DFT results

Crystal	Symmetry	Case	Theory	Remark	Result
amorphous multicomponent oxide with In, Ga and Zn cations in a mole ratio of 4:2:3	-	O atom (bonded to 3 In and 1 Zn; 2.89 Å from the defect) at interstitial H (charge -1; as H on metal; nearest metals Zn at 1.7 Å, Zn at 1.8 Å, In at 2.4 Å, In at 3.2 Å and Ga at 3.2 Å)	DFT-r2SCAN	such values missed their lab check; a learned potential made the glass; usually not the lowest form at this charge; includes a lasting rearrangement of the glass	quadrupole coupling C_Q of ¹⁷O 2.52 MHz; field-gradient asymmetry η 0.57
the aqueous cleavage of the Si-N bond of Si(OH)3-NHSi(OH)3 (a cluster model of silicon nitride) by HF	-	3 further explicit waters, etchant at 1 mol/L, associative path	PBE0-D3(BJ)/SMD//B3LYP-D4	this method missed its lab check	Gibbs energy of the reactant complex relative to the separated reactants (25 °C) 13.6 kJ/mol; Gibbs energy of the first transition state relative to the separated reactants (Si-F forms, 25 °C) 44.9 kJ/mol; Gibbs energy of the intermediate relative to the separated reactants (adduct, 25 °C) -13.2 kJ/mol; Gibbs energy of the second transition state relative to the separated reactants (Si-N breaks, 25 °C) -3.2 kJ/mol; Gibbs energy of the product complex relative to the separated reactants (25 °C) -45.3 kJ/mol
gas-phase ion-pair formation e⁻ + Nb(vinyl)F4 → NbF4⁻ + C2H3⁺ + e⁻	-	-	r2SCAN-D4//ωB97X-D3(BJ)	not checked against measurements	thermochemical threshold energy at 0 K 10.14 eV
α-cristobalite SiO2(101) with 4.9 single silanols per nm²	-	surface O atom (bonded to Si, and to Si of the adsorbate; 0.1 Å above the adsorbate-free surface's top heavy atom) beside the adsorbed product of the step O-SiHCl2* + H2O → O-SiHCl(OH)* + HCl (earlier: SiHCl3 binds at O-H and loses Cl as HCl), coverage 0.61 per nm²	HSE06 ΔSCF on r2SCAN+rVV10 geometries	its lab check passed, but had no case like this; the product may have lower forms	core-level O 1s binding energy (from the vacuum level of the adsorbate-free surface, calibrated to one measured line) 538.07 eV; core-level O 1s binding-energy shift (relative to the substrate's own line) 0.12 eV
bare tungsten(110)	-	reaction Hthd → thd* + H* (by O-H scission; Hthd = 2,2,6,6-tetramethyl-3,5-heptanedione (enol)), simulation cell cross-section 1.48 nm²	r2SCAN+rVV10	not checked against measurements	reaction energy (from the separated reactants to the adsorbed products, with the surface annealed) -4.64 eV
MgO	Fm-3m	Y on Mg's site, charge +1, no free-carrier scattering, 1e20 defects/cm³	PBEsol (partly with r2SCAN force constants) + T-matrix and Boltzmann transport	the same calculation in r2SCAN missed its lab check on dopants that give free carriers; the defect's scattering is probably a little low	mean phonon-defect scattering rate from the force-constant change alone (2 THz) 0.067 ns⁻¹; mean phonon-defect scattering rate from the force-constant change alone (3 THz) 0.56 ns⁻¹; mean phonon-defect scattering rate from the force-constant change alone (4 THz) 2.4 ns⁻¹; mean phonon-defect scattering rate from the force-constant change alone (6 THz) 16 ns⁻¹; mean phonon-defect scattering rate from the force-constant change alone (8 THz) 84 ns⁻¹; mean phonon-defect scattering rate from the force-constant change alone (12 THz) 190 ns⁻¹
the gas-phase ion-pair formation e⁻ + GaMe(SH) → GaMe⁺ + SH⁻ + e⁻	-	-	B2GP-PLYP-D3(BJ)//ωB97X-D3(BJ)	not checked against measurements	thermochemical threshold energy at 0 K 7.63 eV
dissociation of adsorbed SiHOC(CH3)(CHC(CH3)(O)) into adsorbed SiOC(CH3)(CHC(CH3)(O)) and an adsorbed H atom on the (321) surface of Mo	-	-	RPBE//rev-vdW-DF2	-	activation barrier from the adsorbed reactant 0.03 eV
otherwise H-covered Si(001)-2×1	-	band of the rock of SiH2 bonded to C and Ge (mixed with the rock of CH3 bonded to Si; one mode per cell) at the reacting site after the step SiH3CH3(g) → SiH2CH3* + H* (at the two atoms of one dimer (bare Ge and bare Ge)), 2.4 nm² cell	r2SCAN+rVV10	not checked against measurements; this method's intensities are noisy on Si and Ge, and weak ones by twofold or more; the product may have lower forms	infrared intensity (per cell, field normal to the surface) 1.0 km/mol
amorphous Al2O3 with 7.2 OH per nm²	-	reaction [C5H7O2]* + Mo(PhEt)2 → [C5H7O2]Mo(PhEt)* + PhEt (Mo(PhEt)2 = bis(ethylbenzene)molybdenum) at a full inhibitor layer of acetylacetone (enol) (bound by Hacac + OH* → C5H7O2* + H2O; 3.6 per nm²), 1.11 nm² cell, gas at 10 Pa	transition-state theory on optB88-vdW//r2SCAN+rVV10	not checked against measurements; from a constrained structure, not a true saddle; one patch of a glass that a learned potential made; the slab has a lower form; the top may be a constrained point on the way into the layer; the true top may be higher; with estimated vibrations	log10 of the reaction probability per collision (250 °C) -19.0
4H-SiC	P63mc	defect pair of a B dopant on a C site and O in an interstitial position, 4H polytype, charge 0, spin 1/2, on the hexagonal site of C, about Cs symmetry, nucleus: C with 4 Si at 1.88 to 1.91 Å, 2.92 Å from the atom with the most spin	r2SCAN on HSE06 geometries	this charge is never the stable one; in a test radical the isotropic part was over 25% off the all-electron value	isotropic ¹³C hyperfine coupling a 96.6 MHz; axial ¹³C hyperfine coupling b (A∥ = a + 2b) 9.96 MHz
otherwise clean Si(001)-2×1 with one Ge atom occupying the closest equivalent top site that is not bonded to the site	-	reaction PH2* → PH* + H* (decomposition of an adsorbed fragment; the group's H moves to a surface Si atom that is two bonds from its site, and its P atom bonds to a surface Ge atom that is two bonds from its site) at the two atoms of one dimer (Si-PH2 and Si-H), periodic surface cell, 2.36 nm²	transition-state theory on HSE06-D3(BJ)//r2SCAN+rVV10	r2SCAN+rVV10 missed its lab check on barriers; a bare dimer is flat rather than buckled in some state; a spin crossing wasn't calculated	log10 of the rate constant of crossing the barrier in s⁻¹ (400 °C) 5.5; log10 of the rate constant of crossing the barrier in s⁻¹ (600 °C) 7.1; log10 of the rate constant of crossing the barrier in s⁻¹ (800 °C) 8.2; log10 of the rate constant of crossing the barrier in s⁻¹ (1000 °C) 8.9
the reaction SiH* → H* + Si* on Si-terminated hexagonal MoSi2(10-11)	-	-	rev-vdW-DF2	this method missed its lab check	activation barrier from the adsorbed reactant 0.60 eV
orthorhombic PdCa3	Pnma	r2SCAN-relaxed structure, c < a < b	LAK	-	ballistic conductance per area (across the (111) plane) 0.293 ×10¹⁵ S/m²
third intermediate in the aqueous cleavage of the Si-N bond of Si(NH2)2-NH in the ring Si(NH2)2NH(SiH2NH)2 (a cluster model of silicon nitride) by water (helped by H3PO4)	-	3 further explicit waters, etchant at 1 mol/L, associative path; at this point: adduct	ωB97M-V/SMD//B3LYP-D4	-	Si-N Wiberg bond order (bond to the leaving group) 0.49; intrinsic atomic orbital charge on the central Si 1.75 e; intrinsic atomic orbital charge on the leaving N -0.96 e; Si-O Wiberg bond order (new bond) 0.80
wurtzite ZnO	P63mc	defect pair of an Al dopant on a Zn site and a N dopant on an O site, charge 0, Cs symmetry, local vibrational mode: the 9th highest of 9, in a phonon gap	DFT-r2SCAN	its lab check passed, but had no case like this	harmonic wavenumber 311 cm-1
diffusion of H toward the bulk at the Co/Si-terminated CoSi2(110) surface	-	from the most stable adsorbed state of H to its most stable absorbed state at depth ≤ 2.15 Å, at 1.2 atoms/nm², tunneling ignored	r2SCAN+rVV10 + harmonic transition-state theory on rescaled rev-vdW-DF2 geometries and vibrations	not checked against measurements	log10 of the rate constant in s⁻¹ (200 °C) 0.3; log10 of the rate constant in s⁻¹ (300 °C) 2.6; log10 of the rate constant in s⁻¹ (400 °C) 4.2
amorphous InGaZnO4 bearing 6.9 OH groups per square nanometer	-	surface In atom (bonded to 4 O, and to Cl of the adsorbate; 1.3 Å below the adsorbate-free surface's top heavy atom) beside reacted HCl (split into Cl (on In) and H (on O)), areal coverage of 0.86 per square nanometer	PBEsol ΔSCF on r2SCAN+rVV10 geometries	its lab check passed, but had no case like this; one small patch, and a learned potential made the glass; the surface is metastable, as it has a lower form; other products may be lower	core-level In 3d5/2 binding-energy shift (relative to the substrate's own line) 0.67 eV
Si dangling bond (O_3≡Si•) near the nitrided SiO2/Si(110) interface	-	distance from interface 1 into the amorphous SiO2: 6.1 Å	DFT-HSE06	one site in one model; a lower electronic state wasn't relaxed; a little of the charge lies in the stack's own bands; has a partly filled orbital; this method missed its lab check	effective correlation energy U (charge 0) 1.70 eV
N2(ads) on Cl-precovered Rh(111) with an Cl areal density of 7.0 × 10^14 cm⁻²	-	cell cross-section 1.01 nm^2	r2SCAN+rVV10//rev-vdW-DF2	the same calculation in rev-vdW-DF2 missed its lab check on clean surfaces; the slab's lower magnetic state isn't used	adsorption energy (negative if bound) -0.12 eV
Pca2_1 HfO2 (011) slab in vacuum (8 cation layers)	-	polar axis: c, cell area: 37 Å², positive face: N replaces O, negative face: H⁺ added, 1 of each per cell	r2SCAN+rVV10	not checked against measurements	effective coordination number in cation layer 1 (counted from the polarization's positive face) 5.2; effective coordination number in cation layer 2 (counted from the polarization's positive face) 6.6; effective coordination number in cation layer 3 (counted from the polarization's positive face) 6.8; effective coordination number in cation layer 4 (counted from the polarization's positive face) 6.7; effective coordination number in cation layer 5 (counted from the polarization's positive face) 6.8; effective coordination number in cation layer 6 (counted from the polarization's positive face) 6.7
S-adsorbed Al(110) (θ = 13.3 S/nm², initially adsorbate-free surface)	-	0.90 nm^2 surface supercell	r2SCAN+rVV10	a rebuilt layer, which a real surface needn't reach	mean Bader charge before the modification (lifted surface Al bonded to 4 S of the added atoms) -0.07 e; mean Bader charge after the modification (lifted surface Al bonded to 4 S of the added atoms) 2.35 e; mean length of the intact back bonds to Al before the modification (lifted surface Al bonded to 4 S of the added atoms) 2.820 Å; mean length of the intact back bonds to Al after the modification (lifted surface Al bonded to 4 S of the added atoms) 2.999 Å
L12 Mg3In	Pm-3m	averaged over orientations, single crystal with fully diffuse surfaces	r2SCAN + spin-orbit coupling + a Boltzmann size-effect model	not checked against measurements; its bulk resistivity comes from a calculation that missed its lab check	square-wire resistivity at 295 K (5 nm wide) 25.7 μΩ cm; square-wire resistivity at 295 K (10 nm wide) 16.0 μΩ cm; square-wire resistivity at 295 K (20 nm wide) 11.0 μΩ cm; square-wire resistivity at 295 K (50 nm wide) 8.10 μΩ cm
shorted parallel-plate capacitor made of (0001)-oriented WZ AlN and (001)-oriented, aluminum-terminated CoAl electrodes	-	8 cation layers, CsCl-type CoAl pseudomorphic to the film, single ferroelectric domain, abrupt junctions	RPBE on r2SCAN+rVV10 geometries	the same calculation in HSE06 missed its lab check	electron barrier (interface that the polarization points away from) 1.45 eV; electron barrier (interface that the polarization points toward) 2.52 eV; hole barrier (interface that the polarization points away from) 2.92 eV; hole barrier (interface that the polarization points toward) 1.85 eV
OSG network (SiCOH) of composition Si32C16O48H32 whose bridging units are 25% CH2	-	one HF molecule, diffusion bottleneck of a single cell, in an Si7C1O6 ring, centered 2 Å from the closest atom of the guest-free glass, closest contact d(H–O) = 1.45 Å	transition-state theory on r2SCAN+rVV10	not checked against measurements; the glass is a bond-switching model; uncertain by an order of magnitude or more; a real film may be far more permeable	log10 of the permeability in mol/(m s Pa) (that cell's, dilute gas, 200 °C) -18.0; log10 of the permeability in mol/(m s Pa) (that cell's, dilute gas, 400 °C) -17.2
pair of neutral Kr and Te atoms in vacuum	-	lowest-energy electronic solution found, interaction potential in units of the bare nucleus–nucleus Coulomb energy	scalar-relativistic r2SCAN	not checked against measurements	screening function (3.5 Å apart) 3.57e-06; screening function (3.75 Å apart) -4.69e-07
reaction Ti(C6H6)2(g) + 3/2 [Al(N(CH3)2)3]2(g) → Al3Ti(s) + 2 C6H6(g) + 9 CH3NCH2(g) + 9/2 H2(g)	-	-	rev-vdW-DF2	this method missed its lab check, putting depositions too far uphill	electronic reaction energy 14.39 eV; reaction free energy with each gas at 1 bar (200 °C) 3.12 eV; reaction free energy with each gas at 1 bar (300 °C) 1.13 eV; reaction free energy with each gas at 1 bar (400 °C) -0.88 eV
O vacancy near the interface of HfO2/SiO2 on Si(001)	-	a-SiO2 on the top Si(001) face, 2.2 Å into the SiO2 from interface 1, site coordination 2 Si	DFT-HSE06	one site in one model; one charge is only metastable; not converged with the cell's size; this method missed its lab check	transition level above valence band of Si (+1/0) -0.96 eV; transition level below conduction band of Si (+1/0) 2.09 eV; transition level above valence band of amorphous SiO2 (+1/0) 2.83 eV; transition level below conduction band of amorphous SiO2 (+1/0) 4.64 eV; transition level above valence band of amorphous HfO2 (+1/0) 2.23 eV; transition level below conduction band of amorphous HfO2 (+1/0) 3.32 eV
pair of neutral F and Nb atoms in vacuum	-	lowest state identified, atoms colliding head-on, vs. initial relative kinetic energy	scalar-relativistic MP2	not checked against measurements	distance of closest approach (at 1 eV) 1.371 Å; distance of closest approach (at 3 eV) 1.330 Å; distance of closest approach (at 10 eV) 1.228 Å; distance of closest approach (at 30 eV) 1.069 Å; distance of closest approach (at 100 eV) 0.851 Å; distance of closest approach (at 300 eV) 0.659 Å
freestanding (100) film of orthorhombic TiO2 (brookite, space group Pbca) with a thickness of 6 cation layers	-	Miller indices referred to a 9.2 × 5.4 × 5.1 Å cell, under -2% biaxial strain, clean surfaces	r2SCAN+rVV10	not checked against measurements; these methods wrongly put other TiO2 phases below rutile	energy relative to the bulk rutile (P42/mnm) phase without strain 434.5 meV per cation; energy of the equally strained crystal that it was cut from relative to the bulk rutile (P42/mnm) phase without strain 7 meV per cation
amorphous multicomponent oxide with In, Ga and Zn cations in a mole ratio of 1:3:6	-	Zn atom (bonded to 4 O; 2.18 Å from the defect) at an O vacancy holding one H (charge +1; as H on metal; the missing O was bonded to 2 In, 1 Ga and 1 Zn; nearest metals In at 1.8 Å, Zn at 2.2 Å, Ga at 2.2 Å, In at 2.5 Å and Zn at 3.4 Å)	LAK on r2SCAN geometries	such values missed their lab check; a learned potential made the glass; includes a lasting rearrangement of the glass	quadrupole coupling C_Q of ⁶⁷Zn 25.4 MHz
gaseous tantalum pentachloride (TaCl5)	-	Cl atom (bonded to Ta; Cl-Ta 2.32 Å; one of 2 alike), isolated molecule	RPBE ΔSCF on r2SCAN+rVV10 geometries	its lab check passed, but lacked some of these elements	core-level Cl 2p3/2 binding energy (from the vacuum level, calibrated to one measured line) 205.45 eV; core-level Cl 2p3/2 binding-energy shift (relative to Cl bonded to H in gaseous HCl) -1.94 eV